First-principles data

MoO2Br2(ads) → MoOBr2(ads) + O(ads) on MoSi2(112) (tetragonal, Si termination, Mo precoverage 19.4 nm⁻²), 1.24 nm² of surface per periodic cell
functional: RPBE//rev-vdW-DF2
remark: the surface itself rearranges; an adsorbed state may be short-lived; it may split as it lands; the barrier may be far too high, as the path may not begin at the reactant's lowest pose
activation barrier from the adsorbed reactant: 0.93 eV

reaction Ru(CH3NC(CH3)NCH2)(Me-amd)* → Ru(Me-amd)* + CH3NC(CH3)NCH2* on Ru(10-15), Me-amd: N,N'-dimethylacetamidinate
functional: RPBE//rev-vdW-DF2
activation barrier from the adsorbed reactant: 0.42 eV

Hf(NH3)Cl* → Hf(HCl)(NH2)* on Hf/N-terminated HfN(100)
functional: r2SCAN+rVV10//rev-vdW-DF2
remark: the same calculation in rev-vdW-DF2 missed its lab check; the path's real top is probably higher; probably too high; only an estimate, as no saddle converged; a reactant or product has no intact minimum
activation barrier from the adsorbed reactant: 1.81 eV

Al–CH3CH(CH2)CH3 bond cleavage in Al(CH3CH(CH2)CH3)(Cp)*, giving Al(Cp)* and CH3CH(CH2)CH3*, on Al-terminated NiAl(100)
functional: optB88-vdW//rev-vdW-DF2
remark: the same calculation in rev-vdW-DF2 missed its lab check; an adsorbate's ring lies on the surface, and has nearly left its metal
activation barrier from the adsorbed reactant: 0.67 eV

reaction Ir(EtCp)(chd)* → Ir(cyclo[C(CHCH3)CHCHCHCH])(chd)* + H* on Ir(211) precovered with 5.5 H per nm², 1.82 nm² cell, chd: 1,3-cyclohexadiene
functional: optB88-vdW//rev-vdW-DF2
remark: the same calculation in rev-vdW-DF2 missed its lab check on clean surfaces' barriers; an adsorbate's ring lies on the surface, and has nearly left its metal
activation barrier from the adsorbed reactant: 0.84 eV

RhH(CO)4* dissociation to Rh(CO)4* + H* on CO/Rh(111) with 7.9 CO species/nm², 1.01 nm² of surface per periodic cell
functional: optB88-vdW//rev-vdW-DF2
remark: the same calculation in rev-vdW-DF2 missed its lab check on clean surfaces' barriers; a bond is so stretched that an adsorbate may be little more than its pieces; a ligand is bound by another atom than usual; a pose with a barely broken bond is lower; an adsorbed state may be short-lived; only an estimate, as no saddle converged
activation barrier from the adsorbed reactant: 0.06 eV

CH3CCHC(CH2)O* → CH2CCHC(CH2)O* + H* step on a η2-CuAl(001) slab with Al/Cu termination, Miller indices referred to axes b < c < a
functional: optB88-vdW//rev-vdW-DF2
remark: the same calculation in rev-vdW-DF2 missed its lab check
activation barrier from the adsorbed reactant: 1.50 eV

MoO2Cl2* dissociation to MoO2Cl* + Cl* on NH/Mo(321) with 12.6 NH species/nm², 1.11 nm² of surface per periodic cell
functional: r2SCAN+rVV10//rev-vdW-DF2
remark: the same calculation in rev-vdW-DF2 missed its lab check on clean surfaces' barriers; a bond is so stretched that an adsorbate may be little more than its pieces; it may split as it lands; the saddle has no imaginary mode on a rigid slab
activation barrier from the adsorbed reactant: 0.10 eV

bond cleavage in SiH3SiH2* to yield SiH3* and SiH2* on the Si-terminated HfSi(210) slab (bulk cell with b < c < a)
functional: optB88-vdW//rev-vdW-DF2
remark: the same calculation in rev-vdW-DF2 missed its lab check; an adsorbate has partly split
activation barrier from the adsorbed reactant: 0.75 eV

reaction Cu(dmap)2* → Cu(CH3N(CH2)CH2CH(CH3)O)(dmap)* + H* on Al/Cu-terminated θ-CuAl2(101), dmap: 1-dimethylamino-2-propoxide
functional: RPBE//rev-vdW-DF2
remark: a bond is so stretched that an adsorbate may be little more than its pieces; it probably has a faster way to split
activation barrier from the adsorbed reactant: 2.42 eV

dissociation of adsorbed CHC(C)NH2 into adsorbed CHC(C)NH and H on the Co/Si-terminated CoSi2(110) surface
functional: rev-vdW-DF2
remark: this method missed its lab check
activation barrier from the adsorbed reactant: 0.79 eV

dissociation of ZrI* into Zr* and I* on the Al-terminated ZrAl3(110) surface of the D0₂₃ phase
functional: rev-vdW-DF2
remark: this method missed its lab check
activation barrier from the adsorbed reactant: 0.96 eV